Computed values

With DFT-PBE, we obtain for LuScSiGeO7 (P1) an excess enthalpy over a mechanical mixture of C2 LuScSi2O7 and C2 LuScGe2O7 of 6.608 meV per atom.